Simulation summary

compound, space group, system, method, remark, result, lab value
KCl, Pm-3m, "Ba substituting for K, 1 in 16", LDA, -, lattice constant a 3.640 Å; mean distance from the doped site to its 8 nearest neighbours 3.150 Å; change in volume per atom 1.187 %, -
Ti2Te2P, R-3m, "sheet, 1 layer", PET-MAD-S 1.6 (machine-learned potential), doubtful: it includes the strain energy of another functional's geometry, formation energy -1.03 eV per atom, -
cotunnite-type barium fluoride, -, "(001)-oriented surface, d_slab = 4.0 Å", PBE, -, surface energy 0.29 J/m², BaF2 (phase not stated): surface energy 0.28 J/m² (78 K)
monoclinic BiSb3SeTe5, #8, "2D sheet, 1-layer-thick film", LDA, doubtful, ionization energy 5.25 eV, -